Computed values

CsLi2F3 [Cmcm]
functional: r2SCAN
volume: 16.2 Å³/atom

ilmenite-type ZnTiO3 [R-3]
functional: r2SCAN
hole mass (in the ab plane): 1.8 m_e
hole mass (along c): 1.7 m_e

CeRh$_2$O$_5$ [Pnma, orthorhombic]
functional: r2SCAN
nearest neighbours (Rh–O): 2.00 Å
nearest neighbours (Ce–O): 2.20 Å

LaNiZn [P-62m, hexagonal]
functional: r2SCAN
elastic constant (C11): 90.6 GPa
elastic constant (C12): 57.9 GPa
elastic constant (C13): 65.3 GPa
elastic constant (C33): 118 GPa
elastic constant (C44): 35.8 GPa

NiRhP$_6$ [C2/m, monoclinic]
functional: r2SCAN
volume: 15.6 Å³/atom

IrF$_4$ [P2$_1$2$_1$2$_1$, orthorhombic]
functional: r2SCAN
effective density of valence states at 300 K: 1.4e+21 per cm³
distance to the next valence band of its spin: 0.00 eV
distance to the valence top of the other spin: 0.20 eV

TiV14Mo [Cmmm]
functional: r2SCAN
nearest neighbours (V–V): 2.56 Å
nearest neighbours (Ti–V): 2.62 Å
nearest neighbours (V–Mo): 2.62 Å

Hf$_2$ZrIr [P4/mmm, tetragonal]
functional: r2SCAN
nearest neighbours (Hf–Ir): 2.82 Å
nearest neighbours (Hf–Zr): 3.12 Å

Ba2Pt5Ge4 [Cmce]
functional: r2SCAN
volume: 21.3 Å³/atom

Ba2CaBi2CuF14 [C2/c]
functional: r2SCAN
volume: 15.7 Å³/atom

LaNiRhIn [Pmma]
functional: r2SCAN
electrons per atom (filled shells, La 5d): 2.2
band centre from the Fermi level (filled shells, La 5d): -2.54 eV
electrons per atom (filled shells, La 4f): 0.2
band centre from the Fermi level (filled shells, La 4f): -1.70 eV
electrons per atom (filled shells, Ni 3d): 8.8
band centre from the Fermi level (filled shells, Ni 3d): -1.73 eV

Ti$_5$Ga$_2$C$_3$ [R-3m, rhombohedral]
functional: r2SCAN
permittivity at 633 nm (ε1): 4.6
permittivity at 633 nm (ε2): 22

LaAlMoO$_6$ [P312, trigonal]
functional: r2SCAN
volume: 12.7 Å³/atom

V3AuN [Pm-3m]
functional: r2SCAN
magnetic moment: 0.00 μB/atom

Nd$_4$MgIr [F-43m, cubic]
functional: r2SCAN
remark: metallic, and in good metals electrons carry most of the heat
electronic thermal conductivity by Wiedemann Franz at 300 K: 3.8 W/(m K)
bulk over shear modulus: 2.27
longitudinal sound speed: 3.37 km/s
transverse sound speed: 1.78 km/s
mean sound speed: 1.99 km/s
Debye temperature: 191 K
minimum lattice thermal conductivity: 0.40 W/(m K)

Sc$_3$PdAg$_2$ [P4/mmm, tetragonal]
functional: r2SCAN
interband ε2 (3 eV): 7.3
interband ε2 (5 eV): 8.7

La2Au6Al3 [R-3c]
functional: r2SCAN
nearest neighbours (Au–Al): 2.58 Å
nearest neighbours (La–Au): 3.25 Å

LaPt$_2$Zn$_5$ [Immm, orthorhombic]
functional: r2SCAN
resistivity times mean free path along worst axis: 19.5 ×10⁻¹⁶ Ω m²

Rb$_4$Tb$_3$BiS$_8$ [R-3m, rhombohedral]
functional: r2SCAN+rVV10
formation energy: -1.87 eV/atom

Sc$_6$PdSn$_2$ [P-62m, hexagonal]
functional: r2SCAN
interband ε2 (0.5 eV): 39
interband ε2 (0.75 eV): 30
interband ε2 (1 eV): 30
interband ε2 (1.25 eV): 25
interband ε2 (1.5 eV): 17
interband ε2 (2 eV): 10

C$_2$H$_2$BNF$_4$ [P2$_1$, monoclinic]
functional: r2SCAN+rVV10
calculated band gap: 6.43 eV

Rb$_2$NaYBr$_6$ [P2$_1$/c, monoclinic]
functional: HSE06
calculated least direct gap: 5.76 eV
calculated band gap with spin-orbit coupling: 5.59 eV
calculated least direct gap with spin-orbit coupling: 5.59 eV

LaY$_3$Bi$_4$ [Cmmm, orthorhombic]
functional: r2SCAN+rVV10
absorption of a small sphere in water (400 to 700 nm): 11 μm²/μm³
absorption of a small sphere in water (700 to 1350 nm): 4.2 μm²/μm³

Hf$_2$ON$_2$ [P1, triclinic]
functional: r2SCAN
electrons per atom (filled shells, Hf 5d): 1.9
band centre from the valence band top (filled shells, Hf 5d): -3.40 eV
electrons per atom (filled shells, O 2p): 5.0
band centre from the valence band top (filled shells, O 2p): -4.18 eV
electrons per atom (filled shells, N 2p): 4.2
band centre from the valence band top (filled shells, N 2p): -2.25 eV

Na$_2$MnSc$_2$S$_6$ [C2/m, monoclinic]
functional: r2SCAN
nearest neighbours (Mn–S): 2.39 Å
nearest neighbours (Sc–S): 2.57 Å
nearest neighbours (Na–S): 2.83 Å

Ca4SiI4 [C2/m]
functional: HSE06
calculated least direct gap: 1.20 eV
calculated band gap with spin-orbit coupling: 1.11 eV
calculated least direct gap with spin-orbit coupling: 1.20 eV

Rb$_2$CdGaSb$_2$ [Ibam, orthorhombic]
functional: r2SCAN+rVV10
daylight through a 10 nm film: 32 %
width of hyperbolic range: 0.44 eV
mean interband ε2 from 800 to 2500 nm: 5.4

AgSb$_2$O$_6$ [C2/m, monoclinic]
functional: r2SCAN
gap slope with pressure: -11.4 meV/GPa
calculated gap slope with log volume: 1.13 eV
calculated least direct gap slope with log volume: 0.72 eV
log moment slope with log volume: -0.31
hydrostatic bulk modulus: 98.7 GPa

CaBi(BF$_4$)F$_6$ [P2$_1$/c, monoclinic]
functional: HSE06
calculated least direct gap: 5.11 eV
calculated band gap with spin-orbit coupling: 5.15 eV
calculated least direct gap with spin-orbit coupling: 5.15 eV

MgZnMn$_2$O$_6$ [R3, rhombohedral]
functional: r2SCAN+U
volume: 9.7 Å³/atom

CaPd$_2$In$_5$ [Immm, orthorhombic]
functional: r2SCAN
colour CIELAB (L*): 86
colour CIELAB (a*): -1
colour CIELAB (b*): 5
colour CIELAB (C*): 5

Ti$_3$VGa$_2$C$_2$ [P3m1, trigonal]
functional: r2SCAN
shear modulus: 116 GPa
Young's modulus: 280 GPa
Poisson ratio: 0.20
density: 5.67 g/cm³
hydrostatic bulk modulus: 158 GPa
universal anisotropy index: 0.04